First-principles data

| Crystal | System | Functional | Remark | ε_vert(0→-1) − E_VBM(a-InGaZn₄O₇) [eV] | Franck-Condon shift in the final state of the 0 → -1 charge transition [eV] | ε_vert(-1→0) − E_VBM(a-InGaZn₄O₇) [eV] | Franck-Condon shift in the final state of the -1 → 0 charge transition [eV] | ΔQ (0/-1) [amu^½ Å] |
|---|---|---|---|---|---|---|---|---|
| N substituting for O near the a-HfO₂/a-InGaZn₄O₇ interface | 2.8 Å from interface 2 in a-HfO₂, coordinated by 3 Hf and 1 Zn | HSE06 hybrid DFT | one site in one model; a metastable level; not converged with the cell's size; this method missed its lab check; includes rebonding | 3.25 | 1.50 | 0.46 | 1.30 | 7.2 |